substitutional Ge on the Ti site 4.2 Å below the Si-terminated C49-TiSi2(021) surface, axes a < c < b / rev-vdW-DF2 (remark: the real surface would probably be partly covered by its own adatoms) / perpendicular height of germanium measured from the outermost atoms of the clean surface: -3.79 angstrom / off-centre displacement of the germanium atom: 0.45 angstrom / d_min(Ge–Si): 2.47 angstrom / net Bader charge of Ge: -0.01 e / maximum host-atom displacement: 0.18 angstrom